When a bilayer of α-In2Se3 (fourfold side up) on α-In2Se3 (fourfold side down) sliding from AbBcA BaCcB to AbBcA CbAaC stacking (under a vertical pressure of 4 GPa, sites lettered from the bottom, anions in capitals) is calculated with r²SCAN+rVV10 (remark: not checked against measurements), the magnitude of the electrostatic potential step across a lone α-In2Se3 layer on this lattice is 1.364 V.